Calculated properties

We ran r2SCAN on a BiZr8Te15(001) slab in Cm (slab: large) and found that its E_ad of H using r²SCAN is 0.09 eV, its E_ad of N using r²SCAN is -1.46 eV and its r2SCAN-calculated ΔΔE_ads(H − N) is 1.55 eV.
When a Pd3Te2Se6(10-11) slab in R-3 (slab: large) is calculated with r2SCAN, the E_ad of H using r²SCAN is -0.09 eV, the DFT-r2SCAN OOH adsorption energy is 4.19 eV and the r2SCAN adsorption energy of H relative to that of OOH is -4.28 eV.
We ran r2SCAN on a Cu3Cd2Ge(100) slab in P4_132 (slab: large) and found that its E_ad of H using r²SCAN is -0.29 eV.
When a VMnAu2(001) slab in P4mm (slab: large) is calculated with r2SCAN, the E_ad of H using r²SCAN is -0.22 eV, the E_ad of O using r²SCAN is 0.22 eV and the r2SCAN-calculated ΔΔE_ads(H − O) is -0.44 eV.
We ran r2SCAN on a MoPd25Sn6(111) slab in Pm-3m (slab: large) and found that its E_ad of H using r²SCAN is -0.68 eV, its E_ad of N using r²SCAN is -1.02 eV and its r2SCAN-calculated ΔΔE_ads(H − N) is 0.34 eV.
We ran r2SCAN on a Pd6B(001) slab in C2/c (slab: large) and found that its E_ad of H using r²SCAN is -0.56 eV, its E_ad of O using r²SCAN is 1.32 eV and its r2SCAN-calculated ΔΔE_ads(H − O) is -1.87 eV.
When a NaLuPt6Ag2B2(001) slab in Amm2 is calculated with r2SCAN, the E_ad of H using r²SCAN is -0.29 eV, the E_ad of S using r²SCAN is -1.29 eV and the r2SCAN-calculated ΔΔE_ads(H − S) is 0.99 eV.
When a Sc2ZrN3(110) slab in I4/mmm (slab: large) is calculated with r2SCAN, the E_ad of H using r²SCAN is -0.07 eV.
We ran r2SCAN on the (110) surface of B20 CoGe in P213 and found that its E_ad of H using r²SCAN is -0.32 eV, its E_ad of S using r²SCAN is -1.31 eV and its r2SCAN-calculated ΔΔE_ads(H − S) is 0.99 eV.
When a Ti2Nb2W2HgBi(010) slab in Cmcm (slab: large) is calculated with r2SCAN, the E_ad of H using r²SCAN is 0.43 eV.
When Mg2Ni3Si in P4_132 (slab: large) is calculated with r2SCAN, the E_ad of H using r²SCAN is -1.05 eV.
We ran r2SCAN on a CrNb10VAsTe15(001) slab in Pm and found that its E_ad of H using r²SCAN is -1.01 eV, its E_ad of N using r²SCAN is -1.95 eV and its r2SCAN-calculated ΔΔE_ads(H − N) is 0.94 eV.